Task: estimate the rev-vdW-DF2 on r²SCAN+rVV10 geometries result for one Ar atom in WO3 glass (remark: not checked against measurements; a learned potential made the glass; its cells are open ones, with large voids; in some cells one of the path's saddles is unconfirmed, so the barrier may be too low, or a lower path may be missing, or the top is approximate, as no saddle converged).
Answer: median E_a for permeation (highest transition state on the easiest route through the glass vs. the free gas, n = 3 cells) -0.07 eV

Q: What does r²SCAN+rVV10 give for one Ar atom in amorphous InGaZnO4 (at one cell's bottleneck, in a ring of 1 Ga, 2 In, 2 Zn and 5 O atoms, centred 1.79 Å from the nearest atom of the undisturbed glass, closest contact Ar to In 2.54 Å) (remark: not checked against measurements; a learned potential made the glass; bonds of the glass change; one of the path's saddles is unconfirmed, so the barrier may be too low; a lower path may be missing)?
A: The gas permeation barrier, taken as the maximum insertion energy along the easiest path through the glass with respect to the free gas is 4.10 eV, the migration barrier from the lowest-energy site to the highest saddle point on the most favorable path through the glass is 2.86 eV and the zero-point contribution to the permeation barrier is 0.03 eV.

Q: What does r²SCAN+rVV10 give for one N2 molecule in amorphous TiO2 (at one cell's bottleneck, in a ring of 7 Ti and 7 O atoms, centred 1.51 Å from the nearest atom of the undisturbed glass, closest contact N to Ti 2.21 Å) (remark: not checked against measurements; a learned potential made the glass; bonds of the glass change; a lower path may be missing)?
A: The gas permeation barrier, taken as the maximum insertion energy along the easiest path through the glass with respect to the free gas is 3.67 eV, the migration barrier from the lowest-energy site to the highest saddle point on the most favorable path through the glass is 2.61 eV and the zero-point contribution to the permeation barrier is 0.08 eV.

Q: What does PBE0-D3(BJ) on r²SCAN+rVV10 geometries give for one H2 molecule in ZrSiO4 glass (at one cell's bottleneck, in a ring of 5 Zr, 2 Si and 7 O atoms, centred 1.37 Å from the nearest atom of the undisturbed glass, closest contact H to O 1.92 Å) (remark: not checked against measurements; a learned potential made the glass; bonds of the glass change)?
A: The gas permeation barrier, taken as the maximum insertion energy along the easiest path through the glass with respect to the free gas is 0.83 eV and the migration barrier from the lowest-energy site to the highest saddle point on the most favorable path through the glass is 0.99 eV.

Task: estimate the r²SCAN+rVV10 result for one NO molecule in SiO2 (amorphous, Si:OH = 6:1, model formula Si36O75H6) (at the limiting aperture of a single model cell, centered 1.18 Å from the closest atom of the undeformed glass, with a nearest contact of 2.03 Å from diffusant O to network H) (remark: not checked against measurements; the glass is a bond-switching model; the search can miss sites where the gas takes an electron or reacts; what the saddle joins is unconfirmed; the top is approximate, as no saddle converged).
Answer: gas permeation barrier, taken as the maximum insertion energy along the easiest path through the glass with respect to the free gas 0.47 eV, migration barrier from the lowest-energy site to the highest saddle point on the most favorable path through the glass 0.83 eV and zero-point contribution to the permeation barrier 0.04 eV

Q: What does r²SCAN+rVV10 give for one Ar atom in SnO2 glass (remark: not checked against measurements; a learned potential made the glass; in some cells a lower path may be missing, or what the saddle joins is unconfirmed, or the top is approximate, as no saddle converged)?
A: The median E_a for permeation (highest transition state on the easiest route through the glass vs. the free gas, n = 5 cells) is 4.96 eV, the gas permeation activation barrier with zero-point vibrational energy (free gas to the highest point on the easiest path through the amorphous matrix, median for 5 cells) is 4.99 eV, the diffusion energy barrier ΔE_diff (top of the easiest pathway through the glass, with the lowest-energy site as zero), median value for 5 cells is 3.22 eV and the activation energy for diffusion with ZPE correction (peak of the most favourable route through the glass, measured from the lowest-energy site, median across 5 cells) is 3.21 eV.

Task: estimate the r²SCAN on r²SCAN+rVV10 geometries result for one H2O molecule in GeSe2 glass (at the limiting aperture of a single model cell, centered 2.47 Å from the closest atom of the undeformed glass, with a nearest contact of 2.38 Å from diffusant H to network Se) (remark: not checked against measurements; a learned potential made the glass; bonds of the glass change; a lower path may be missing; the top is approximate, as no saddle converged).
Answer: gas permeation barrier, taken as the maximum insertion energy along the easiest path through the glass with respect to the free gas 0.29 eV and migration barrier from the lowest-energy site to the highest saddle point on the most favorable path through the glass 0.62 eV

Q: What does PBE0-D3(BJ) on r²SCAN+rVV10 geometries give for one Ar atom in amorphous Ga2O3 (remark: not checked against measurements; a learned potential made the glass; in some cells a lower path may be missing, or the top is approximate, as no saddle converged, or one of the path's saddles is unconfirmed, so the barrier may be too low, or what the saddle joins is unconfirmed)?
A: The median E_a for permeation (highest transition state on the easiest route through the glass vs. the free gas, n = 5 cells) is 4.23 eV and the diffusion energy barrier ΔE_diff (top of the easiest pathway through the glass, with the lowest-energy site as zero), median value for 5 cells is 3.35 eV.